Calculated properties

r2SCAN run on CaCo₂Al₄Si₃ in P3̄m1 finished: total magnetic moment per atom = 0.00 μB/atom
r2SCAN+U run on Sr₂MnFeO₆ in P6̄m2 (remark: the magnetic order is undecided) finished: total magnetic moment per atom = 0.70 μB/atom
r2SCAN+rVV10 run on Ca₃O₂(OH)₂ in R3̄m finished: total magnetic moment per atom = 0.00 μB/atom
r2SCAN run on K2Ge2O3 in I213 finished: total magnetic moment per atom = 0.00 μB/atom
r2SCAN+rVV10 run on Sb₂TeS₂ in Pnma finished: total magnetic moment per atom = 0.00 μB/atom
r2SCAN+rVV10 run on BaLa₅In₂ in P4/mmm finished: total magnetic moment per atom = 0.10 μB/atom
r2SCAN run on Zn₂ThSi₄O₁₂ in P4/nbm finished: total magnetic moment per atom = 0.00 μB/atom
r2SCAN+rVV10 run on ThAlCN in Cmcm finished: total magnetic moment per atom = 0.00 μB/atom
r2SCAN run on TmBO₃ in Cmcm (remark: 4f moments left out) finished: total magnetic moment per atom = 0.00 μB/atom
r2SCAN+U run on NaVTeO₆ in P4̄2₁m finished: total magnetic moment per atom = 0.00 μB/atom
r2SCAN+U run on SrCrO₃ in P4/mmm finished: total magnetic moment per atom = 0.00 μB/atom
r2SCAN run on SrNiF₆ in R3̄m finished: total magnetic moment per atom = 0.00 μB/atom